[r2SCAN+rVV10] ferroelectric o-phase (Pca21) HfO2 (001) layer between two grounded Pt (110) contacts, 8 cation planes thick, fcc Pt strained to fit the film, abrupt single-domain model, polarization counted from cubic fluorite, polarized from bottom to top, with one O moved from the film's outermost layer into the electrode at the top interface, one per 79 Å², neutral cell (remark: not checked against measurements; the electrode is strained by up to 6.2%; an electrode reconstructed; the defect may be spread over several sites): excess Bader electron count due to the defect, summed over the bottom electrode's own atoms = 0.07, number of electrons accepted from the defect by the atoms of the top electrode itself, from Bader charge analysis = 0.10, Bader charge, displaced O atom = -0.77 e, moved O depth into the electrode from its first metal plane = 1.59 Å